DFT results

| Compound | Space group | Theory | Remark | Result |
|---|---|---|---|---|
| ZnMo₂O₇ | P2₁, no. 4 | r2SCAN | signs depend on the cell's orientation | piezoelectric strain coefficient (d14) 10.1 pC/N; piezoelectric strain coefficient (d16) -0.4 pC/N; piezoelectric strain coefficient (d21) -10.8 pC/N; piezoelectric strain coefficient (d22) -3.4 pC/N; piezoelectric strain coefficient (d23) -6.6 pC/N; piezoelectric strain coefficient (d25) 12.8 pC/N |
| melilite-type Ba₂MgSi₂O₇ | - | r2SCAN | signs depend on the cell's orientation | piezoelectric strain coefficient (d14) 1.5 pC/N; piezoelectric strain coefficient (d36) -2.7 pC/N |
| Hf2ZrNi4Sb4 | I-42m | r2SCAN | signs depend on the cell's orientation | piezoelectric strain coefficient (d14) 0.1 pC/N; piezoelectric strain coefficient (d36) 0.6 pC/N |
| half-Heusler HoNiBi | - | r2SCAN | signs depend on the cell's orientation | piezoelectric strain coefficient (d14) 4.2 pC/N |
| MgBeSe₂ | Cm, no. 8 | r2SCAN | signs depend on the cell's orientation | piezoelectric strain coefficient (d11) 1.9 pC/N; piezoelectric strain coefficient (d12) 0.5 pC/N; piezoelectric strain coefficient (d13) -1.8 pC/N; piezoelectric strain coefficient (d15) 0.1 pC/N; piezoelectric strain coefficient (d24) -5.1 pC/N; piezoelectric strain coefficient (d26) 2.6 pC/N |
| SrSn₃S₄ | Pm, no. 6 | r2SCAN+rVV10 and r2SCAN | signs depend on the cell's orientation | piezoelectric strain coefficient (d11) -7.7 pC/N; piezoelectric strain coefficient (d12) 2.6 pC/N; piezoelectric strain coefficient (d13) 2.4 pC/N; piezoelectric strain coefficient (d15) -13.1 pC/N; piezoelectric strain coefficient (d24) -20.4 pC/N; piezoelectric strain coefficient (d26) -1.8 pC/N |
| Ba8Bi4O17 | P1 | r2SCAN | signs depend on the cell's orientation | piezoelectric strain coefficient (d31) -0.1 pC/N; piezoelectric strain coefficient (d32) -2.8 pC/N; piezoelectric strain coefficient (d33) 5.7 pC/N; piezoelectric strain coefficient (d34) -1.1 pC/N; piezoelectric strain coefficient (d35) -1.1 pC/N; piezoelectric strain coefficient (d36) -3.8 pC/N |
| CuZn₃InS₅ | P1, no. 1 | r2SCAN | signs depend on the cell's orientation | piezoelectric strain coefficient (d21) 0.1 pC/N; piezoelectric strain coefficient (d22) 0.1 pC/N; piezoelectric strain coefficient (d23) -0.1 pC/N; piezoelectric strain coefficient (d24) -0.1 pC/N; piezoelectric strain coefficient (d25) 0.0 pC/N; piezoelectric strain coefficient (d26) -4.3 pC/N |
| Ga-1212 (Sr₂YCu₂GaO₇) | - | r2SCAN and HSE06 | signs depend on the cell's orientation | piezoelectric strain coefficient (d15) 3.7 pC/N; piezoelectric strain coefficient (d24) 0.4 pC/N; piezoelectric strain coefficient (d31) 2.4 pC/N; piezoelectric strain coefficient (d32) 0.0 pC/N; piezoelectric strain coefficient (d33) -3.1 pC/N |
| SrGeOS₂ | P2₁2₁2₁, no. 19 | r2SCAN | signs depend on the cell's orientation | piezoelectric strain coefficient (d14) -7.3 pC/N; piezoelectric strain coefficient (d25) -2.8 pC/N; piezoelectric strain coefficient (d36) -4.4 pC/N |
| InPSe2S2 | C2 | r2SCAN+rVV10 and r2SCAN | signs depend on the cell's orientation | piezoelectric strain coefficient (d34) -4.0 pC/N; piezoelectric strain coefficient (d36) -1.5 pC/N |
| benitoite (BaTiSi₃O₉) | - | r2SCAN | signs depend on the cell's orientation | piezoelectric strain coefficient (d22) 0.1 pC/N |
| Ga₂AlAsSe₃ | Cm, no. 8 | r2SCAN+rVV10 and r2SCAN | signs depend on the cell's orientation | piezoelectric strain coefficient (d31) 0.6 pC/N; piezoelectric strain coefficient (d32) 1.0 pC/N; piezoelectric strain coefficient (d33) -0.5 pC/N; piezoelectric strain coefficient (d35) -0.8 pC/N |
| CaNbSi₂O₇ | C2, no. 5 | r2SCAN and HSE06 | signs depend on the cell's orientation | piezoelectric strain coefficient (d14) 3.0 pC/N; piezoelectric strain coefficient (d16) 3.4 pC/N; piezoelectric strain coefficient (d21) 0.1 pC/N; piezoelectric strain coefficient (d22) -1.4 pC/N; piezoelectric strain coefficient (d23) -0.3 pC/N; piezoelectric strain coefficient (d25) 2.2 pC/N |
| KSmGeSe4 | P21 | r2SCAN+rVV10 and r2SCAN | signs depend on the cell's orientation | piezoelectric strain coefficient (d34) -3.4 pC/N; piezoelectric strain coefficient (d36) 1.6 pC/N |
| C₄H₆CuO₅ | Pmn2₁, no. 31 | r2SCAN+rVV10 and HSE06 | signs depend on the cell's orientation | piezoelectric strain coefficient (d15) 10.1 pC/N; piezoelectric strain coefficient (d24) 2.6 pC/N; piezoelectric strain coefficient (d31) 2.2 pC/N; piezoelectric strain coefficient (d32) -3.1 pC/N; piezoelectric strain coefficient (d33) 4.1 pC/N |
| InSbSe | Cm, no. 8 | r2SCAN+rVV10 and r2SCAN | signs depend on the cell's orientation | piezoelectric strain coefficient (d31) 3.4 pC/N; piezoelectric strain coefficient (d32) -0.4 pC/N; piezoelectric strain coefficient (d33) -6.4 pC/N; piezoelectric strain coefficient (d35) -11.7 pC/N |
| Gd4Zr3O12 | P1 | r2SCAN and HSE06 | signs depend on the cell's orientation | piezoelectric strain coefficient (d21) -2.4 pC/N; piezoelectric strain coefficient (d22) 0.7 pC/N; piezoelectric strain coefficient (d23) 5.1 pC/N; piezoelectric strain coefficient (d24) -6.4 pC/N; piezoelectric strain coefficient (d25) -3.2 pC/N; piezoelectric strain coefficient (d26) -2.3 pC/N |
| CaCu₂SiSe₄ | I-42m, no. 121 | r2SCAN | signs depend on the cell's orientation | piezoelectric strain coefficient (d14) -11.9 pC/N; piezoelectric strain coefficient (d36) -87.0 pC/N |
| ZnO | P6₃mc, no. 186 | r2SCAN | signs depend on the cell's orientation | piezoelectric strain coefficient (d15) -13.9 pC/N; piezoelectric strain coefficient (d31) -4.3 pC/N; piezoelectric strain coefficient (d33) 8.6 pC/N |
| BaCa₂Y₆O₁₂ | P-6, no. 174 | r2SCAN | signs depend on the cell's orientation | piezoelectric strain coefficient (d11) -0.4 pC/N; piezoelectric strain coefficient (d22) 1.7 pC/N |
| BaW₂TeO₉ | P2₁, no. 4 | r2SCAN | signs depend on the cell's orientation | piezoelectric strain coefficient (d34) 2.5 pC/N; piezoelectric strain coefficient (d36) 5.4 pC/N |
| MgZrO₃ | R3c, no. 161 | r2SCAN | signs depend on the cell's orientation | piezoelectric strain coefficient (d15) 7.7 pC/N; piezoelectric strain coefficient (d22) 2.6 pC/N; piezoelectric strain coefficient (d31) -1.1 pC/N; piezoelectric strain coefficient (d33) -1.4 pC/N |
| Ca4Hf4O11 | Pm | r2SCAN | signs depend on the cell's orientation | piezoelectric strain coefficient (d31) -1.0 pC/N; piezoelectric strain coefficient (d32) -0.1 pC/N; piezoelectric strain coefficient (d33) -1.3 pC/N; piezoelectric strain coefficient (d35) -3.9 pC/N |
| AlSiP | P3m1, no. 156 | r2SCAN | signs depend on the cell's orientation | piezoelectric strain coefficient (d15) 0.1 pC/N; piezoelectric strain coefficient (d22) -0.1 pC/N; piezoelectric strain coefficient (d31) -0.1 pC/N; piezoelectric strain coefficient (d33) 0.3 pC/N |
| Ta2Ir2GaSb | I-42d | r2SCAN | signs depend on the cell's orientation | piezoelectric strain coefficient (d14) 4.0 pC/N; piezoelectric strain coefficient (d36) 4.2 pC/N |
| Ag₂ZnIn₂S₅ | Cm, no. 8 | r2SCAN | signs depend on the cell's orientation | piezoelectric strain coefficient (d31) -3.6 pC/N; piezoelectric strain coefficient (d32) 3.5 pC/N; piezoelectric strain coefficient (d33) 0.3 pC/N; piezoelectric strain coefficient (d35) -5.9 pC/N |
| Al₄CO₄ | Cmc2₁, no. 36 | r2SCAN | signs depend on the cell's orientation | piezoelectric strain coefficient (d15) -3.7 pC/N; piezoelectric strain coefficient (d24) 2.2 pC/N; piezoelectric strain coefficient (d31) -2.0 pC/N; piezoelectric strain coefficient (d32) 0.8 pC/N; piezoelectric strain coefficient (d33) 0.2 pC/N |
| BaGaF₅ | P2₁2₁2₁, no. 19 | r2SCAN | signs depend on the cell's orientation | piezoelectric strain coefficient (d14) 5.6 pC/N; piezoelectric strain coefficient (d25) -1.4 pC/N; piezoelectric strain coefficient (d36) 2.7 pC/N |
| Ba₃Dy₄O₉ | R32, no. 155 | r2SCAN | signs depend on the cell's orientation | piezoelectric strain coefficient (d11) 0.2 pC/N; piezoelectric strain coefficient (d14) -4.5 pC/N |
| Mg3In2S6 | R3 | r2SCAN+rVV10 and r2SCAN | signs depend on the cell's orientation | piezoelectric strain coefficient (d11) -0.4 pC/N; piezoelectric strain coefficient (d14) 1.8 pC/N; piezoelectric strain coefficient (d15) -11.0 pC/N; piezoelectric strain coefficient (d22) 0.0 pC/N; piezoelectric strain coefficient (d31) -7.9 pC/N; piezoelectric strain coefficient (d33) 15.1 pC/N |
| chalcopyrite ZnSnP2 | I-42d | r2SCAN | signs depend on the cell's orientation | piezoelectric strain coefficient (d14) -0.5 pC/N; piezoelectric strain coefficient (d36) -0.1 pC/N |